DFT results

[r²SCAN+rVV10] ScMnInBi3 in R3m, No. 160: crystallographic density Dx = 7.86 g/cc, decomposition energy (negative if stable) = 165 meV atom⁻¹, cohesive energy = 3.15 eV atom⁻¹, DOS at the Fermi level = 0.41 per eV per atom
[r²SCAN] InWO3 in Pn-3, No. 201: crystallographic density Dx = 7.98 g/cc, decomposition energy (negative if stable) = 137 meV atom⁻¹, cohesive energy = 5.53 eV atom⁻¹
[r²SCAN] LaF in P42/mmc, No. 131: crystallographic density Dx = 5.48 g/cc, cohesive energy = 5.32 eV atom⁻¹, DOS at the Fermi level = 0.639 per eV per atom
[r²SCAN] Ba4CaGe in P4/nmm, No. 129: crystallographic density Dx = 3.66 g/cc, cohesive energy = 2.70 eV atom⁻¹, DOS at the Fermi level = 0.44 per eV per atom